Simulation summary

With PBE+D3(BJ), we obtain for Au1 I1 (P4_2/ncm) a CBM effective mass of 0.52 m₀.

Calculations on Bi1 Sb1 Sn1 Te4 (R3m) with rev-vdW-DF2 (remark: doubtful: the gap is so narrow that the bands may be inverted) yield a CBM effective mass of 0.11 m₀.

With GGA-PBEsol, we obtain for Sr3ZrSn2O9 (Cmmm) a CBM effective mass of 0.31 m₀.

Calculations on a sheet of SnSSe (C2/m) (1 layer) with PBE+D3(BJ) (remark: doubtful) yield a CBM effective mass of 0.34 m₀.